First-principles data

amorphous Al₂O₃ (7.2 OH per nm²) that has undergone O-H* + MoOCl₄ → O-MoOCl₃* + HCl, reaction MoOCl3* + H2 → MoHCl3(OH)*, surface cell area 1.11 nm², p = 10 Pa by transition-state theory on HSE06-D3(BJ)//r2SCAN+rVV10 (remark: not checked against measurements; one patch of a glass that a learned potential made; the product can fall back, so it assumes a further step that takes 1 s; the slab has a lower form; with estimated vibrations) => log10 of the net rate per site in s⁻¹ at 150 °C, for this reaction in the absence of competing ones -20.2, log10 of the net rate per site in s⁻¹ at 250 °C, for this reaction in the absence of competing ones -15.8, log10 of the net rate per site in s⁻¹ at 350 °C, for this reaction in the absence of competing ones -14.0, log10 of the net rate per site in s⁻¹ at 450 °C, for this reaction in the absence of competing ones -13.7
c-silicon, divacancy, charge +1, spin 1/2, about C2h symmetry, nucleus: Si with 3 Si at 2.36 to 2.44 Å, 3.7 Å from the atom with the most spin, mean of 4 alike by PBEsol on HSE06 geometries (remark: the ground state is unsure; not the lowest state that a search found) => site spin magnetisation (Voronoi-cell integration) 0.019 electrons
Si₀.₅Ge₀.₅(100) passivated with OH on the Si end and H on the Ge end of every dimer, switching sides from one dimer to the next in the row, C atom (in C2H4O2; bonded to 2 O and C, and to Ge of the surface) of reacted acetic acid (inserted into a surface Ge-Si bond), adsorbate coverage of 0.82 per nm² by HSE06 ΔSCF on r2SCAN+rVV10 geometries (remark: not checked against measurements; one random arrangement of the alloy; other products may be lower) => C 1s binding energy shift relative to C bonded to 2 O and C in gas-phase AcOH -3.59 eV
rhombohedral Li₃Ga₂ in R-3m, r2SCAN-optimized geometry by r2SCAN + SOC + Boltzmann transport with a constant relaxation time (remark: the same calculation in r2SCAN missed its lab check on Hall coefficients for a constant mean free path) => ordinary Hall effect (OHE) coefficient in a weak a-axis magnetic field at 295 K (negative for electrons) 1.52 ×10⁻¹⁰ m³/C, ordinary weak-field Hall coefficient at 295 K with the field along the c axis (negative for electron-like carriers) 5.59 ×10⁻¹⁰ m³/C, orientationally averaged weak-field ordinary Hall coefficient at 295 K 2.87 ×10⁻¹⁰ m³/C
tetragonal zirconium trialuminide (Al₃Zr) in I4/mmm, off-center O on the Al site, Al on 4c sites, Al3Zr prototype (D0_23) by LAK + defect scattering theory (remark: not checked against measurements) => orientationally averaged specific residual resistivity (dilute limit) 45.3 μΩ cm per at.%
the reaction CH3F* → CH3* + F* on N-terminated ε-TaN(10-11) by harmonic transition-state theory on r2SCAN+rVV10//rev-vdW-DF2 (remark: the same calculation in rev-vdW-DF2 missed its lab check on barriers; a structure isn't fully relaxed) => log10 of the rate constant of the forward reaction in s⁻¹ at 200 °C 10.3, log10 of the rate constant of the forward reaction in s⁻¹ at 300 °C 10.9, log10 of the rate constant of the forward reaction in s⁻¹ at 400 °C 11.3, base-10 logarithm of the per-site reverse rate constant in s⁻¹ at 300 °C and unit coverages -17.6, log10 of the reaction probability per incident gas molecule at 300 °C 0.0
Na atom dissolved interstitially in amorphous Zr₂Al₂O₇, charge: +1, configurational average over supercells by DD-PBE0 on r2SCAN geometries (remark: not checked against measurements; a learned potential made the glass) => E_m for migration 10 Å away from the lowest-energy site 2.32 eV
α-AlF3(11-20), reaction Al* + 3 F* + 2 H2(g) → Al vacancy + AlH2F(g) + 2 HF(g) at a top Al atom (originally bonded to 5 F), 1.39 nm² cell by rev-vdW-DF2//r2SCAN+rVV10 (remark: r2SCAN+rVV10 missed its lab check on which materials etch) => overall reaction energy per removed atom 6.81 eV
wet-etch reaction in which aqueous HF₂⁻ breaks the Ge-Ge bond of germanium modeled as a GeH(GeH₃)(OH)-GeH₃ cluster, adduct-free direct pathway, 1 M etchant, 3 added explicit waters by r2SCAN-D4/SMD//B3LYP-D4 (remark: this method missed its lab check; ωB97M-V's barriers for Ge and SiGe are far above those from measured etch rates) => ΔG‡(25 °C, largest rise from reactants or any earlier minimum) 111.8 kJ/mol, log10 of the Eyring rate constant per bond (s⁻¹) at 25 °C and 1 M etchant -6.8
SrTiO₃(001) (tetragonal phase, TiO₂ termination, no adsorbates), etch step CH3Cl(g) → CH3 (on 1 O) + Cl (on 1 Ti) (CH3Cl breaking its C-Cl bond), 1.21 nm² surface cell by rev-vdW-DF2//r2SCAN+rVV10 (remark: not checked against measurements) => intrinsic activation energy (relative to the adsorbed reactant) 1.26 eV, apparent activation barrier relative to the separated reactants 0.70 eV, reverse barrier 1.98 eV
V_O defect in the interface region of Al₂O₃ on GaN(0001), 0.8 Å into the amorphous Al2O3 from interface 1, the Ga face, (0001), of GaN against Al2O3, total charge 0, reaction: the O vacancy + H2 → 2 H on its cations by RPBE + transition-state theory with a kT/h prefactor (remark: one path at one site in one model; not checked against measurements) => log10 of the forward rate constant (s⁻¹) from the ZPE-corrected barrier at 125 °C -2.3, log10 of the forward rate constant (s⁻¹) from the ZPE-corrected barrier at 400 °C 4.2, log10 k_−1 (k_−1 in s⁻¹, reverse step, ZPE-corrected) at 125 °C -10.9, log10 k_−1 (k_−1 in s⁻¹, reverse step, ZPE-corrected) at 400 °C -0.9
non-crystalline In–Ga–Zn oxide with [In]:[Ga]:[Zn] = 4:1:1, In atom (bonded to 6 O; to 5 O without the defect; 3.32 Å from the defect) at an O vacancy (charge +2; the missing O was bonded to 3 In and 1 Zn; nearest metals In at 2.4 Å, In at 2.6 Å, Zn at 2.6 Å, In at 2.7 Å and In at 3.3 Å) by DFT-r2SCAN (remark: not checked against measurements; a learned potential made the glass; without the cell's charged background, about 0.2 eV higher per unit of positive charge; with the core hole its sign may differ) => initial-state In 1s core-level binding energy shift relative to the In average in the defect-free film 0.12 eV, initial-state In 1s core-level shift (CLS) from the same atom's binding energy in the pristine structure -0.09 eV
gas-phase reaction AgCp + H2O → Ag(OH) + CpH by transition-state theory on r2SCAN-D4//PBE0-D3(BJ) (remark: not checked against measurements; the saddle lies below the separated products; the barrier from the reactants' complex may be much higher) => log10 of the pseudo-first-order rate coefficient (s⁻¹) at 200 °C under 100 Pa of the co-reactant -0.7, log10 of the pseudo-first-order rate coefficient (s⁻¹) at 300 °C under 100 Pa of the co-reactant 0.7, log10 of the pseudo-first-order rate coefficient (s⁻¹) at 400 °C under 100 Pa of the co-reactant 1.6
amorphous In-Ga-Zn oxide (In:Ga:Zn = 5:1:3), Ga atom (bonded to 4 O; 3.85 Å from the defect) at interstitial H (charge -1; as H on metal; nearest metals In at 1.8 Å, In at 2.3 Å, In at 2.4 Å, Zn at 2.7 Å and In at 3.4 Å) by LAK on r2SCAN geometries (remark: such values missed their lab check; a learned potential made the glass; usually not the lowest form at this charge; includes a lasting rearrangement of the glass) => C_Q (e²qQ/h) of ⁷¹Ga -8.1 MHz
hexagonal tungsten carbide (WC) in P-6m2, unsupported Ø 0.61 nm nanowire with [0001] axial orientation, made, modeled as a periodic W₄C₄ cell of 8 atoms by PBEsol + non-self-consistent spin-orbit coupling on rescaled r2SCAN geometries (remark: partly reconstructed from the ideal cut; functionals differ widely on its moments; run without spin, though it may be magnetic) => DOS at E_F 0.564 states/(eV atom)
bare Ru(0001) surface, reaction Hf(NEtMe)4 → C12H31HfN4* + H* (by C-H scission; Hf(NEtMe)4 = tetrakis(ethylmethylamido)hafnium) at a full inhibitor layer of acetylacetone (enol) (bound by Hacac → C5H7O2* + ½ H2; 2.5 per nm²), 1.57 nm² supercell by r2SCAN+rVV10 (remark: not checked against measurements; an unconfirmed saddle; the inhibitors move aside, over an unknown barrier) => ΔE_TS (vs. separated reactants) 0.60 eV, E_a from the adsorbed state 1.75 eV, ΔE‡ shift of the TS level by the inhibitor (inhibited − uninhibited, best site on each) 4.05 eV
Si₂N₂O in the amorphous state, one Ne atom, at the migration bottleneck of one glass model, inside a ring with 5 Si, 4 N and 1 O members, centred 1.61 Å from the nearest atom before gas insertion, tightest contact 2.12 Å from guest Ne to host O by r2SCAN+rVV10 (remark: not checked against measurements; a learned potential made the glass) => activation energy of permeability (peak of the lowest-barrier path across the glass, gas-phase reference) 2.77 eV, E_a for diffusion (highest transition state on the easiest route through the glass vs. the most stable site) 2.86 eV, ZPE correction to the activation energy of permeation 0.05 eV
a-HfO₂ with 6.7 F/nm², reaction Hf* + 4 F* + pyridine(g) → Hf vacancy + HfF4(py)(g) (py = pyridine) at a top Hf atom (originally bonded to 5 F and 1 O), 1.19 nm² surface cell by r2SCAN+rVV10 (remark: not checked against measurements; one patch of a glass that a learned potential made; the surface is metastable, as it has a lower form) => overall reaction energy per removed atom 3.11 eV
AlN:Sc (16.7 cat%), layered hexagonal structure with the layers fixed flat, -2% biaxial strain relative to the wurtzite phase's (0001) plane, one Al₄₀Sc₈N₄₈ SQS cell by r2SCAN+rVV10 (remark: not checked against measurements) => relative energy (wurtzite film = 0) 493.4 meV per formula unit
diffusion of oxygen in bulk rhodium by r2SCAN+rVV10 (remark: the same calculation in r2SCAN missed its lab check) => activation enthalpy of diffusion, including any defect formation enthalpy 1.55 eV
non-crystalline In–Ga–Zn oxide with [In]:[Ga]:[Zn] = 10:1:1, In atom (bonded to 4 O; 3.67 Å from the defect) at an O vacancy holding one H (charge -1; as H on metal; the missing O was bonded to 4 In; nearest metals In at 1.7 Å, In at 1.9 Å, In at 2.2 Å, In at 3.1 Å and In at 3.7 Å) by LAK on r2SCAN geometries (remark: such values missed their lab check, which had only other elements; a learned potential made the glass; it may ionize in a larger cell; metals trap two of the electrons, and in HSE06 such forms are almost never as stable as charge +1) => ¹¹⁵In quadrupolar coupling constant C_Q 103 MHz
HfCl4 adsorbed on β-Si3N4(0001) with 6.0 OH and 6.0 NH per nm², coverage 0.67 per nm², intact by HSE06-D3//r2SCAN+rVV10 (remark: not checked against measurements; the surface is metastable, as it has a lower form; a bond of the surface opens) => E_ads (negative for stable adsorption) -1.60 eV
SiHI on the Ni/Si-terminated NiSi(010) surface (b < a < c setting) by RPBE//rev-vdW-DF2 (remark: the same calculation in rev-vdW-DF2 missed its lab check) => energy of formation from SiH₄(g), HI(g) and H₂(g) -1.33 eV
vanadium substitutional V_Zr in free-standing ML 1T-ZrSe₂ by rev-vdW-DF2 (remark: depends on the cell's size; such values missed their lab check) => ε(2+/+) − E_v -1.00 eV, E_c − ε(2+/+) 1.46 eV, vacuum-aligned ε(+2/+1) -6.76 eV, ε(+/0) − E_v -0.10 eV, E_c − ε(+/0) 0.56 eV, vacuum-aligned ε(+1/0) -5.86 eV
F_O in amorphous In-Ga-Zn-O (In:Ga:Zn = 1:1:4), O site, bond lengths before defect formation: 1.86 Å to Ga, 2.06 Å to Zn, 2.09 Å to In, ε_F at CBM, vs. ½F₂ and ½O₂ by DD-PBE0 (remark: a learned potential made the glass; not checked against measurements; one site in one model; may include the glass's own relaxation; includes a lasting rearrangement of the glass) => formation energy of the defect in the -1 charge state 0.54 eV
gas-phase dissociative electron attachment e⁻ + AlCpCl → AlCl + Cp⁻ by ωB97M-V//ωB97X-D3(BJ) (remark: not checked against measurements) => 0 K thermochemical threshold energy -0.33 eV
tetragonal Ta₅Sb₄ in I4/m, r2SCAN-optimized geometry by r2SCAN + SOC + Boltzmann transport with a constant relaxation time (remark: the same calculation in r2SCAN missed its lab check on Hall coefficients for a constant mean free path; a component's sign depends on the scattering that is assumed) => ordinary Hall effect (OHE) coefficient in a weak a-axis magnetic field at 295 K (negative for electrons) -1.89 ×10⁻¹⁰ m³/C, ordinary weak-field Hall coefficient at 295 K with the field along the c axis (negative for electron-like carriers) -12.6 ×10⁻¹⁰ m³/C, orientationally averaged weak-field ordinary Hall coefficient at 295 K -5.45 ×10⁻¹⁰ m³/C
amorphous indium gallium zinc oxide (In:Ga:Zn = 1:3:2 in atomic ratio) with interstitial oxygen, charge -2, as an oxide ion, with O bonded to Ga at 1.90 Å, Zn at 2.03 Å, Ga at 2.05 Å, Ga at 2.09 Å by DFT-r2SCAN (remark: a learned potential made the glass) => highest defect-mode frequency in the harmonic, fixed-host approximation 598 1/cm, Bader effective charge of that O -1.33 e
TiAl3 in I4/mmm, N trapped at a vacancy of Ti, N next to 4 Al and 1 Ti by DFT-r2SCAN (remark: not checked against measurements) => E_b of interstitial N to the vacancy (no ZPE, E_b > 0 for attraction) 0.16 eV, vacancy trapping energy of interstitial nitrogen with zero-point correction (positive when trapping is favorable) 0.17 eV
α-cristobalite SiO₂(101) (4.9 single silanols/nm²), ordered monolayer of the aminosilane C12H29NSi (O-H* + R-SiMe2(NMe2) → O-SiMe2R* + HNMe2, R = octyl), 2.45 molecules per square nanometre, with 2 in the computational cell by BEEF-vdW on rev-vdW-DF2 geometries (remark: this kind of calculation missed its lab check; such changes were mostly too negative) => work function change upon coating (vacuum level shift, no band bending) -0.76 eV
reaction between H₂O₂ and Sc(OH)₂(OSc(OH)₂(H₂O))(H₂O) in water yielding Sc(OH)₂(OOH)(H₂O) and Sc(OH)₃(H₂O), 1 M undissociated species in pure water, implicit solvent only by DLPNO-CCSD(T)/CBS//B3LYP-D4 plus ωB97M-V/SMD solvation (remark: checked against only a few measurements) => reaction free energy at 25 °C 21.9 kJ/mol
NEt3 adsorbed on bare Mo(110), non-dissociative adsorption, θ = 0.89 nm⁻² by vdW-DF2 (remark: the same calculation in r2SCAN+rVV10 missed its lab check) => E_ads (negative for stable adsorption) -0.67 eV